First-principles data

- SrCoSi6 (space group P4/mmm): PET-OMat-S (machine-learned potential) isotropic shear modulus μ (Hill approximation) 41.03 GPa, Young's modulus (Voigt–Reuss–Hill average) 106.8 GPa, elastic stiffness constant C11 128.6 GPa, elastic stiffness constant C12 57.83 GPa, elastic stiffness constant C13 73.99 GPa, elastic stiffness constant C33 139.8 GPa
- Zr2CoSi2 (space group C2/m), under uniaxial strain of +0.8% in the [010] direction: GGA-PBEsol minimum optical phonon frequency ω_min at the Γ point (imaginary modes negative) 120.4 cm⁻¹